DFT results

Within DFT (PBEsol), Sc6O [P-31m] is found to have an incompressibility of 72 GPa.